Simulation summary

| Formula | Space group | Case | Functional | Mean electron mass [electron masses] |
|---|---|---|---|---|
| antimonyl bromide (SbOBr) | No. 129 | +1.5% biaxial strain parallel to (001) | HSE12 | 0.35 |